DFT results

HISS predicts that the S_Ge-Bi_Ge associate in diamond-cubic Ge (M_tot = 0 μ_B at q = +1, M_tot = 1 μ_B at q = 0) (remark: it has rearranged away from the named sites; one charge is never the lowest (negative U); such values missed their lab check) has a relaxation energy (charge +1, from the geometry of charge 0) of 0.39 eV, a Huang Rhys factor (charge +1, from the geometry of charge 0) of 24, an effective phonon energy (charge +1, along the +1/0 configuration coordinate) of 16 meV, an effective phonon energy (charge 0, along the +1/0 configuration coordinate) of 11 meV and an emission width at 0 K (hole capture at charge 0) of 0.18 eV.